Simulation summary

compound; space group; method; electron DOS effective mass [m₀]; effective density of states for electrons at T = 300 K [cm⁻³]; energy separation to the next conduction band of the same spin [eV]; valence-band hole effective mass [m₀]; hole DOS mass mdh [m₀]; Nv at 300 K [cm⁻³]
GaNiAg2F7; Imma; r²SCAN+U; 0.51; 9.3e+18; 2.13; 30; 23; 2.8e+21